Simulation summary

Within r²SCAN, an ordered alloy with N substituting for 1 of 16 Si atoms in Si (Fd-3m, No. 227) (neutral Si15N cell of symmetry R3m, in tension along [111], other stresses relaxed) (remark: run without spin, though a magnetic state lies lower at the highest stress; the cell distorts with no load, and only one orientation of that was followed) is found to have a strain energy at 1% tensile strain of 0.9 meV/atom, a strain energy at 2.5% tensile strain of 5.6 meV/atom, a strain energy at 5% tensile strain of 22.0 meV/atom, a strain energy at 7.5% tensile strain of 48.2 meV/atom, a strain energy at 10% tensile strain of 83.1 meV/atom and a strain energy at 12.5% tensile strain of 125.2 meV/atom.

cubic BAs (F-43m, No. 216) (in biaxial tension in (100), equal strains in the plane, free along its normal) was studied in r²SCAN, where its E_strain at 12% biaxial strain equals 304.7 meV/atom, its E_strain at 14% biaxial strain equals 395.8 meV/atom, its E_strain at 16% biaxial strain equals 493.1 meV/atom, its E_strain at 18% biaxial strain equals 594.9 meV/atom, its E_strain at 20% biaxial strain equals 699.8 meV/atom and its E_strain at 22% biaxial strain equals 806.5 meV/atom.

An ordered alloy with Se substituting for 1 of 16 Ru atoms in Ru (P6_3/mmc, No. 194) (neutral Ru15Se cell of symmetry Pm, in tension along [0001], other stresses relaxed) was studied in r²SCAN (remark: run without spin, though a magnetic state lies lower at the highest stress; the cell distorts with no load, and only one orientation of that was followed), where its strain energy at 11.2% tensile strain equals 173.5 meV/atom and its strain energy at 12.5% tensile strain equals 200.8 meV/atom.

An ordered alloy with O on 1 of 8 N sites in TiN (Fm-3m) (neutral Ti8N7O cell of symmetry Fm-3m, in tension along [100], other stresses relaxed) was studied in r²SCAN, where its strain energy at 1% tensile strain equals 1.5 meV/atom, its strain energy at 2.5% tensile strain equals 8.9 meV/atom, its strain energy at 5% tensile strain equals 31.6 meV/atom, its strain energy at 7.5% tensile strain equals 63.9 meV/atom, its strain energy at 10% tensile strain equals 102.7 meV/atom and its strain energy at 11.2% tensile strain equals 123.5 meV/atom.

Within r²SCAN, an ordered alloy with Sb on 1 of 16 Mo sites in Mo (Im-3m) (neutral Mo15Sb cell of symmetry Pm-3m, in tension along [100], other stresses relaxed) is found to have a strain energy at 1% tensile strain of 1.5 meV/atom, a strain energy at 2.5% tensile strain of 9.5 meV/atom, a strain energy at 5% tensile strain of 35.8 meV/atom, a strain energy at 7.5% tensile strain of 75.2 meV/atom, a strain energy at 10% tensile strain of 124.0 meV/atom and a strain energy at 12.5% tensile strain of 177.9 meV/atom.

hexagonal BN (P6_3mc, No. 186) (wurtzite structure, in shear on (0001) along [2-1-10], other stresses relaxed) was studied in r²SCAN, where its elastic strain energy per atom at a shear strain of 1.4% equals 1.3 meV/atom, its elastic strain energy per atom at a shear strain of 3.5% equals 7.9 meV/atom, its elastic strain energy per atom at a shear strain of 7% equals 31.3 meV/atom, its elastic strain energy per atom at a shear strain of 10.5% equals 69.9 meV/atom, its elastic strain energy per atom at a shear strain of 14% equals 122.6 meV/atom and its elastic strain energy per atom at a shear strain of 17.5% equals 188.5 meV/atom.

InAs (F-43m) (in tension along [211], other stresses relaxed) was studied in r²SCAN, where its strain energy at 15% tensile strain equals 134.9 meV/atom, its strain energy at 17.5% tensile strain equals 175.9 meV/atom, its strain energy at 20% tensile strain equals 218.4 meV/atom, its strain energy at 21.2% tensile strain equals 239.6 meV/atom and its strain energy at 22.5% tensile strain equals 260.3 meV/atom.

orthorhombic Mo2C (Pbcn, No. 60) (ζ-Fe2N-type structure, axes a < c < b, in shear on (010) along [100], other stresses relaxed) was studied in r²SCAN (remark: past the first instability in r2SCAN), where its elastic strain energy per atom at a shear strain of 17.5% equals 190.4 meV/atom, its elastic strain energy per atom at a shear strain of 21% equals 255.3 meV/atom, its elastic strain energy per atom at a shear strain of 24.5% equals 325.0 meV/atom and its elastic strain energy per atom at a shear strain of 28% equals 398.9 meV/atom.

rhombohedral Sb2Te3 (R-3m, No. 166) (tetradymite structure, in tension along [2-1-10], other stresses relaxed) was studied in r²SCAN+rVV10, where its strain energy at 1% tensile strain equals 0.6 meV/atom, its strain energy at 2.5% tensile strain equals 3.5 meV/atom and its strain energy at 5% tensile strain equals 13.2 meV/atom.

Within r²SCAN, cubic BaZrO3 (Pm-3m, No. 221) (cubic perovskite structure, in tension along [111], other stresses relaxed) (remark: past the first instability in r2SCAN) is found to have a strain energy at 7.5% tensile strain of 54.5 meV/atom, a strain energy at 10% tensile strain of 93.8 meV/atom, a strain energy at 12.5% tensile strain of 142.2 meV/atom, a strain energy at 15% tensile strain of 198.7 meV/atom, a strain energy at 17.5% tensile strain of 262.7 meV/atom and a strain energy at 20% tensile strain of 333.3 meV/atom.

Within GGA-PBEsol, cubic Ni3Al (Pm-3m, No. 221) (L12 structure, in tension along [111], other stresses relaxed) (remark: past the first instability in PBEsol) is found to have a strain energy at 27.5% tensile strain of 483.9 meV/atom and a strain energy at 30% tensile strain of 542.4 meV/atom.

Within r²SCAN, an ordered alloy with Hf on 1 of 16 Cu sites in Cu (Fm-3m) (neutral Cu15Hf cell of symmetry Im-3m, in tension along [110], other stresses relaxed) is found to have a strain energy at 6% tensile strain of 11.0 meV/atom, a strain energy at 6.8% tensile strain of 13.0 meV/atom and a strain energy at 7.5% tensile strain of 15.0 meV/atom.